First-principles data

Within HSE06 on r2SCAN geometries (VASP), the H interstitial at SF(4,1) on (0001) in silicon carbide (space group P6$_{3}$mc, hexagonal) (4H polytype, Zhdanov numbers counted towards the Si face, charge +1) (remark: not checked against measurements; uncertain by about 0.005 eV from the potential step across the fault) is found to have an energy of segregation from the guest's lower-energy side of the polar fault to its preferred site within or next to the fault (negative when bound) of 0.004 eV.

a single interstitial Mo atom in a-Ta$_{4}$N (relaxed from the largest voids, mean over sites) was studied in RPBE on r2SCAN geometries (remark: not checked against measurements; a learned potential made the glass), where its solution energy relative to bulk Mo equals 0.41 eV.